LDA predicts that wolframite-type ScTaO4 has a V/N of 11 Å3/atom.
MACE-MPA-0 (machine-learned potential) gives hexagonal NbMo3N4 in P-6m2, No. 187 a B_0 of 394 GPa.